Task: estimate the SevenNet-0 (machine-learned potential) result for FeIn (space group P6/mmm).
Answer: energy of formation 0.12 eV per atom

Experimentally, TaN (phase not stated) has a formation enthalpy of -58.2 kcal/mol (298 K).
Task: estimate the r²SCAN+SOC result for TaN (tantalum nitride) (space group P6$_3$/mmc).
Answer: energy of formation -1.06 eV per atom

Q: What does r²SCAN+SOC give for GaIn$_3$As$_3$Sb (space group Pm)?
A: The energy of formation is -0.32 eV per atom.

Task: estimate the HSE result for Mg$_3$LiKO$_4$ (space group Cm).
Answer: energy of formation -2.31 eV per atom